Simulation summary

Q: What does r²SCAN give for the (001) facet of AgErTe2 [P-42_1m, #113] (9.4-Å-thick slab) (remark: doubtful: the cell isn't fully relaxed)?
A: The valence band maximum below the vacuum level is 5.4 eV.

Task: estimate the r²SCAN result for the (110) facet of ordered HgSe0.5Te0.5 [I-42d, #122] (4.5-Å-thick slab).
Answer: CBM depth below vacuum 3.9 eV

Task: estimate the LDA result for the (0001) facet of Mn3Sn [P6_3/mmc, #194] (6.4-Å-thick slab).
Answer: workfunction 4.5 eV

Task: estimate the PBEsol+D3(BJ) result for the (010) surface of Cs2PbSbH [P21/m] (11.6 Å film).
Answer: valence band maximum below the vacuum level 2.2 eV

Q: What does rev-vdW-DF2+U give for the (100) facet of rutile-type chromium dioxide (4.4-Å-thick slab) (remark: doubtful: it includes the strain energy of another functional's geometry)?
A: The specific surface energy is 1.4 J m-2.

Q: What does GGA-PBEsol give for the (100) facet of Ir2SnU2 [P4/mbm, #127] (11.4-Å-thick slab)?
A: The magnetic moment per atom is 0.6 μB per atom.

Task: estimate the GGA-PBEsol result for the (010) facet of Cd2MgO3 [Cc, #9] (10.4-Å-thick slab).
Answer: specific surface energy 1.1 J m-2

Q: What does optB88-vdW give for the (001) surface of PtPd8 [I4/mmm] (7.8 Å film)?
A: The workfunction is 5.2 eV.

Q: What does EV93 give for Ni substituting for Al in TiCu2Al [Fm-3m] (1 in 8)?
A: The DOS near E_F (about ±0.4 eV) is 0.424 states/eV per atom.

Q: What does LDA give for the (001) facet of IrNiO4 [P2/c, #13] (5.0-Å-thick slab) (remark: doubtful)?
A: The workfunction is 6.0 eV.

Q: What does HSE give for the (110) facet of Co2Fe3Ni3 [P4mm, #99] (8.6-Å-thick slab)?
A: The magnetic moment per atom is 1.9 μB per atom.

Task: estimate the GGA-PBEsol result for ZrIrPdAl [F-43m].
Answer: bulk modulus 195 GPa